Si(111) terminated with one F per outermost Si atom, etch step (*Si)SiF3 + HF(g) → *SiH + SiF4(g) (HF breaking the last Si-Si back bond; once the site has reacted with 2 F2), surface area of 1.15 nm² per cell | rev-vdW-DF2//r2SCAN+rVV10 (remark: r2SCAN+rVV10 missed its lab check on barriers; a lower path may exist; an adsorbed atom starts beneath the surface) | ΔE‡ relative to the adsorbed state 1.51 eV | transition-state energy relative to the separated reactants 1.34 eV | E$_{TS}$ − E$_{products}$(ads) 3.46 eV | overall activation energy with desorption included, taken as the largest climb from any state to a later one 1.51 eV
densified amorphous SiO2, one N2 molecule, at one cell's bottleneck, in a ring of 9 Si and 9 O atoms, centred 2.12 Å from the nearest atom of the undisturbed glass, closest contact N to O 2.42 Å, at the transition state | r2SCAN+rVV10 (remark: the glass is a bond-switching model) | highest harmonic frequency from the guest-only partial Hessian 2490 cm^-1 | guest harm. vib. freq. (2nd highest, glass fixed) 400 cm^-1 | 3rd highest harmonic frequency from the guest-only partial Hessian 290 cm^-1 | 4th highest harmonic frequency of the guest (host atoms fixed) 280 cm^-1 | 5th highest harmonic frequency of the guest (host atoms fixed) 220 cm^-1
cubic Mo$_3$Si (molybdenum silicide) [Pm$\bar{3}$n], (110) face, outer planes as cut: Si2/Mo2/Mo2/Mo2 at depths of 0.0/0.9/1.7/2.6 Å | rev-vdW-DF2 (remark: not checked against measurements) | γ$_{surf}$ (at mid-range chemical potentials) 2.30 J m-2 | γ$_{surf}$ (Si-poor limit) 2.42 J m-2 | γ$_{surf}$ (Si-rich limit) 2.18 J m-2
an O vacancy near the interface of Si2N2O on Si(001), 0.5 Å into the amorphous Si2N2O from interface 2, at a site bonded to 2 Si | HISS (remark: one site in one model; shallow levels aren't counted) | single stable charge state over the full range of E$_F$ in the Si gap 0.00 e
non-crystalline Ta$_2$O$_5$ with 4.7 surface OH per nm², reaction O-H* + AlEt3 → O-AlEt2* + C2H6 (first ligand exchange), A = 1.27 nm² per surface cell | ωB97M-V//r2SCAN+rVV10 (remark: not checked against measurements; one patch of a glass that a learned potential made) | adsorption energy before reaction (negative if bound) -2.04 eV | overall reaction energy, from separated reactants to separated products -3.34 eV | reaction energy ΔE, separated reactants → separated products, at the most favorable site found -3.59 eV | reaction energy excluding product desorption (separated reactants to adsorbed products) -2.75 eV
W (110), bare, reaction [C6H5N]H* + Ta(NtBu)(NMe2)3 → [C6H5N]Ta(NtBu)(NMe2)2* + HNMe2 (Ta(NtBu)(NMe2)3 = (tert-butylimido)tris(dimethylamido)tantalum) at a full inhibitor layer of aniline (bound by aniline → C6H6N* + ½ H2; 2.0 per nm²), 10 Pa gas pressure, 1.48 nm² cell | transition-state theory on r2SCAN+rVV10 (remark: not checked against measurements; with estimated vibrations) | log₁₀ of the net reaction rate per surface site (s⁻¹) at 150 °C, side reactions ignored -2.8 | log₁₀ of the net reaction rate per surface site (s⁻¹) at 250 °C, side reactions ignored -3.6 | log₁₀ of the net reaction rate per surface site (s⁻¹) at 350 °C, side reactions ignored -4.1
(100) 180° DW in polar Pca21-phase HfO$_2$, -2% biaxial strain orthogonal to the polarization axis, tetragonal pattern maintained and polar layers in register | r2SCAN+rVV10 (remark: not checked against measurements) | domain-wall energy 324.7 mJ/m² | areal energy barrier for the whole domain wall to move by one step, oxygen not leaving its cation tetrahedron 84.5 mJ/m² | E$_{crit}$ for rigid DW motion (0 K, O remaining in its cation tetrahedron) 8.5 MV/cm | polarization jump across the domain wall, O kept within its cation tetrahedron 120.4 μC/cm² | dilation across the domain wall 1 pm
gas-phase reaction AlH2I → AlI + H2 | ωB97M(2)//PBE0-D3(BJ) (remark: not checked against measurements) | ΔH$_{rxn}$ at 298 K 62.8 kJ mol⁻¹
gas-phase dissociative electron attachment e⁻ + InMe2(NH2) → InMe(NH2) + CH3⁻ | r2SCAN-D4//ωB97X-D3(BJ) (remark: not checked against measurements) | reaction threshold energy from thermochemistry at 0 K 2.57 eV
Ru (0001), bare, (benzene)(1,3-cyclohexadiene)ruthenium adsorbed on a full inhibitor layer of bis(dimethylamino)dimethylsilane (bound by SiMe2(NMe2)2 → SiC6H17N2* + ½ H2; 1.9 per nm²), A = 1.57 nm² per cell | optB88-vdW//r2SCAN+rVV10 (remark: not checked against measurements) | molecular adsorption energy (negative if bound) -0.90 eV
loss of one H atom from adsorbed AlHCl₂ to the Al/Ni-terminated NiAl(110) surface, leaving AlCl₂* and H* | harmonic transition-state theory on rev-vdW-DF2 (remark: this method missed its lab check on barriers) | log10(k$_f$/s⁻¹) at 200 °C 12.9 | log10(k$_f$/s⁻¹) at 300 °C 13.0 | log10(k$_f$/s⁻¹) at 400 °C 13.1 | 300 °C reverse rate constant per site at unit coverages, log10(k/s⁻¹) 11.6 | log10 γ at 300 °C, γ = reaction probability per gas-surface collision 0.0
appearance of Cl⁺ from gaseous IrCl₄ under electron impact (co-products: IrCl₃ + 2 e⁻) | ωB97M-V//ωB97X-D3(BJ) (remark: not checked against measurements) | reaction threshold energy from thermochemistry at 0 K 15.07 eV
the reaction RhCl(CO)* → RhCl* + CO* on Si-terminated MnP-type RhSi(011) (axes b < a < c) | r2SCAN+rVV10//rev-vdW-DF2 (remark: this method puts whole depositions too far uphill) | reaction energy for separately adsorbed reactants and products 0.70 eV
gas-phase dissociative ionization e⁻ + Pt(MeCp)Me → Pt(MeCp) + CH3⁺ + 2 e⁻ | ωB97M-V//ωB97X-D3(BJ) (remark: not checked against measurements; a ground state's spin is unsure) | reaction threshold energy from thermochemistry at 0 K 12.64 eV
the reaction NH* + O* → OH* + N* on Ni/Si-terminated NiSi(010) (axes b < a < c) | harmonic transition-state theory on r2SCAN+rVV10//rev-vdW-DF2 (remark: the same calculation in rev-vdW-DF2 missed its lab check on barriers) | log10 of the forward rate constant in site⁻¹ s⁻¹ at 200 °C and unit coverages -3.8 | log10 of the forward rate constant in site⁻¹ s⁻¹ at 300 °C and unit coverages -0.9 | log10 of the forward rate constant in site⁻¹ s⁻¹ at 400 °C and unit coverages 1.2 | 300 °C reverse rate constant per site at unit coverages, log10(k/s⁻¹) 3.9
bare TiN(100) surface versus an amorphous SiO$_2$ surface with 4.1 OH per nm², initial uptake of MoOF4 after the inhibitor aniline (100 Pa; a full layer wherever it stays), under 10 Pa of precursor | transition-state theory on optB88-vdW//r2SCAN+rVV10 (no better than guessing on published processes) (remark: r2SCAN+rVV10 missed its lab check on sticking probabilities; first steps on ideal surfaces, not a film's selectivity; one patch of a glass that a learned potential made; the slab has a lower form; this approach missed its lab check on selectivity; uptake on TiN(100) is rough) | log10 of the uptake rate ratio, TiN(100) versus SiO$_2$, 250 °C -9.3 | log10 of the uptake rate ratio, TiN(100) versus SiO$_2$, 400 °C -7.4 | log10 of the uptake rate ratio, TiN(100) versus SiO$_2$, 550 °C -5.9